First-principles data

## Li6PBi in P-6m2, -1.5% biaxial strain in the (0001) plane
DFT-PBEsol results
lowest q = 0 optical phonon frequency ν_opt (minus sign if imaginary): 82.47 cm^-1

## Sn2GeSe6, sheet
DFT-PBEsol results
lowest q = 0 optical phonon frequency ν_opt (minus sign if imaginary): 54.40 cm^-1

## Ge3STe2 in I4/mmm
MACE-MPA-0 (machine-learned potential) results
lowest q = 0 optical phonon frequency ν_opt (minus sign if imaginary): -137.6 cm^-1

## tungsten telluride, freestanding sheet, ε_biax = -1% in plane
DFT-PBEsol results
lowest q = 0 optical phonon frequency ν_opt (minus sign if imaginary): 122.4 cm^-1

## ordered Hf0.25Zr0.75S2 in I-42m
SevenNet-0 (machine-learned potential) results
lowest q = 0 optical phonon frequency ν_opt (minus sign if imaginary): 43.07 cm^-1

## WFe2B3 in Amm2
SevenNet-l3i5 (machine-learned potential) results
lowest q = 0 optical phonon frequency ν_opt (minus sign if imaginary): 108.7 cm^-1

## gallium(II) selenide in C2/m
r2SCAN+D3(BJ) results
lowest q = 0 optical phonon frequency ν_opt (minus sign if imaginary): 97.12 cm^-1

## NiAgIn in P3m1
SevenNet-l3i5 (machine-learned potential) results
lowest q = 0 optical phonon frequency ν_opt (minus sign if imaginary): -33.00 cm^-1

## ScZrIr4 in F-43m
PET-OMat-S (machine-learned potential) results
lowest q = 0 optical phonon frequency ν_opt (minus sign if imaginary): -62.44 cm^-1

## α-lead monoxide
DFT (LDA) results
lowest q = 0 optical phonon frequency ν_opt (minus sign if imaginary): 87.28 cm^-1

## nickel chromite in Imma
PET-OMat-S (machine-learned potential) results
remark: doubtful
lowest q = 0 optical phonon frequency ν_opt (minus sign if imaginary): 182.9 cm^-1

## Zn2Pb in Fd-3m
PET-OMat-S (machine-learned potential) results
lowest q = 0 optical phonon frequency ν_opt (minus sign if imaginary): 41.39 cm^-1

## spinel MgRh2O4 in Fd-3m
DFT-PBEsol results
lowest q = 0 optical phonon frequency ν_opt (minus sign if imaginary): 173.6 cm^-1
refractive index difference ne − no: 0.000

## ordered CuAlS0.5Se1.5 in C2
PET-OMat-S (machine-learned potential) results
lowest q = 0 optical phonon frequency ν_opt (minus sign if imaginary): 59.39 cm^-1

## NiSi2 in Fm-3m, -1.5% uniaxial strain along [001]
GFN1-xTB (tight binding) results
lowest q = 0 optical phonon frequency ν_opt (minus sign if imaginary): 171.0 cm^-1

## cadmium tin phosphide in P-4m2, external pressure of 2 GPa
MACE-MPA-0 (machine-learned potential) results
lowest q = 0 optical phonon frequency ν_opt (minus sign if imaginary): 53.86 cm^-1